reaction Hdmpd* → dmpd* + H* on Ru(10-11), Hdmpd: 2,4-dimethyl-1,3-pentadiene, dmpd: 2,4-dimethylpentadienyl by r2SCAN+rVV10//rev-vdW-DF2 (remark: the same calculation in rev-vdW-DF2 missed its lab check) → activation barrier from the adsorbed reactant 0.35 eV, energy of the transition state relative to the gas-phase reactant -2.85 eV
Mo(CO)2(a) → Mo(CO)(a) + CO(a) on nitrogen-precovered molybdenum (110) at 10.7 N nm⁻², slab cell with a surface area of 1.12 nm² by RPBE//rev-vdW-DF2 (remark: the surface itself rearranges; the layer has a lower arrangement that the search missed; the barrier may be too high, as the path starts above the reactants' lowest state; the layer rearranges into a higher form than its reference, and a lower one may exist) → activation barrier from the adsorbed reactant 1.70 eV, reverse activation barrier from the separately adsorbed products 2.20 eV
scission of surface-bound W(CO)4 into surface-bound W(CO)3 and CO on W(110) by optB88-vdW//rev-vdW-DF2 (remark: the same calculation in rev-vdW-DF2 missed its lab check; the barrier may be far too high, as the path may not begin at the reactant's lowest pose) → activation barrier from the adsorbed reactant 0.65 eV
surface reaction Al(CH3)Cl2_ads → Al(CH3)Cl_ads + Cl_ads on NiAl(110), Al/Ni termination by rev-vdW-DF2 (remark: this method missed its lab check) → activation barrier from the adsorbed reactant 0.37 eV, energy of the transition state relative to the gas-phase reactant -1.17 eV